Calculated properties

Formula  Case  Theory  Remark  Quadrupole coupling C_Q of ⁷¹Ga [MHz]
amorphous InGaZnO<sub>4</sub> generated with a cooling rate of 3 K/ps  Ga atom (bonded to 4 O at 1.80 to 1.89 Å), pristine structure from quench run 8  HSE06 on r2SCAN geometries  such values missed their lab check; a learned potential made the glass; the sign means little, as η is near 1  -15.4